DFT results

With LDA, we obtain for CRh3Y (Pm-3m) (-1.5% uniaxial strain parallel to [111]) a lowest optical phonon at the zone centre (negative if imaginary) of 84.34 cm⁻¹.

Calculations on nitratine (NaNO3) (R-3c) (-3% biaxial strain in the (0001) plane, other dimensions held) with PET-MAD-S 1.6 (machine-learned potential) yield a lowest optical phonon at the zone centre (negative if imaginary) of 70.85 cm⁻¹.

With GGA-PBEsol, we obtain for Cs2F2GaH4Li (C2/m) (-1% uniaxial strain parallel to [001]) a lowest optical phonon at the zone centre (negative if imaginary) of 51.50 cm⁻¹, a mean electronic relative permittivity of 3.215 and a long-wavelength refractive index (mean over directions) of 1.793.

Calculations on α-quartz SiO2 (P3221) (-1% uniaxial strain along [0001]) with GGA-PBEsol yield a lowest optical phonon at the zone centre (negative if imaginary) of 125.0 cm⁻¹ and a mean electronic relative permittivity of 2.490. As measured, unstrained SiO2 (α-quartz, P3121) has an electronic permittivity of 2.4.

With vdW-DF-cx, we obtain for AlCu (P4/mmm) (+2.25% biaxial strain parallel to (001), zero out-of-plane strain) a lowest optical phonon at the zone centre (negative if imaginary) of 204.8 cm⁻¹.

With r²SCAN, we obtain for stannite Cu2CdSiTe4 (I-42m) a lowest optical phonon at the zone centre (negative if imaginary) of 45.22 cm⁻¹.

Calculations on FHZn (F-43m) with PET-OMat-S (machine-learned potential) yield a lowest optical phonon at the zone centre (negative if imaginary) of 132.9 cm⁻¹.

With MACE-MPA-0 (machine-learned potential), we obtain for C3MoNb2Ta (R3m) a lowest optical phonon at the zone centre (negative if imaginary) of 80.01 cm⁻¹.

Calculations on B2Ir2Zn (I4/mmm) with PET-OMAD-S+D3(BJ) (machine-learned potential) yield a lowest optical phonon at the zone centre (negative if imaginary) of 144.3 cm⁻¹.

With PET-OMat-S (machine-learned potential), we obtain for BaSi (Cmcm) a lowest optical phonon at the zone centre (negative if imaginary) of 72.41 cm⁻¹.

With PET-OMat-S (machine-learned potential), we obtain for FeSc2Se4 (Fd-3m) a lowest optical phonon at the zone centre (negative if imaginary) of 58.19 cm⁻¹.

With PET-OMat-S+D3(BJ) (machine-learned potential), we obtain for MgZnSe2 (R-3m) a lowest optical phonon at the zone centre (negative if imaginary) of 62.79 cm⁻¹.

Calculations on layered CoLiO2 (R-3m) (under biaxial strain of +3% in the (0001) plane) with GGA-PBE yield a lowest optical phonon at the zone centre (negative if imaginary) of 193.2 cm⁻¹.

Calculations on HfPtS2Se2 (Pm) ([010]–[100] shear strain: +3%) with PBE+D3(BJ) yield a lowest optical phonon at the zone centre (negative if imaginary) of 74.60 cm⁻¹.

Calculations on Al2NP (P-4m2) with LDA yield a lowest optical phonon at the zone centre (negative if imaginary) of 115.7 cm⁻¹.

With GGA-PBE, we obtain for rutile-type O2Zr (under biaxial strain of +1.2% in the (001) plane) a lowest optical phonon at the zone centre (negative if imaginary) of 116.3 cm⁻¹.